Crystal	Case	Theory	Remark	Shortest bond length Ga-O [Å]	Longest bond length Ga-O [Å]
bare β-Ga2O3(010)	surface Ga atom (bonded to 5 O; 1.7 Å below the adsorbate-free surface's top heavy atom) beside reacted AlEt3 (split into C4H10Al (on Ga and O) and C2H5 (on Ga)), coverage 0.73 per nm²	r2SCAN+rVV10	the surface is metastable, as it has a lower form; other products may be lower	1.83	2.12